{"formula": "gallium(III) nitride", "case": "substitutional Sr on the Ga site (SrGa), charge +1, spin 1, about Cs symmetry, nucleus: Ga with 4 N at 1.91 to 1.99 Å, 1.99 Å from the atom with the most spin, mean of 2 alike", "xc": "HSE06", "remark": "the isotropic part lacks core polarization", "smallest-magnitude principal value of the ⁶⁹Ga hyperfine tensor [MHz]": -34.3, "gallium-69 hyperfine parameter along the principal axis of second-strongest coupling [MHz]": -36.2, "principal value of A(⁶⁹Ga) with the greatest magnitude [MHz]": -38.6}